Calculated properties

formula & symmetry & system & theory & surface energy σ [J/m²] \\
\hline
trigonal SnGe$_2$Se$_3$ & P3m1, no. 156 & (11$\bar{2}$0)-oriented surface, 4.0 Å film & DFT (PBEsol) & 0.26 \\
hexagonal silver oxide & P$\bar{3}$m1, no. 164 & (11$\bar{2}$0)-oriented surface, 4.6 Å film & MACE-MPA-0 (machine-learned potential) & 0.79 \\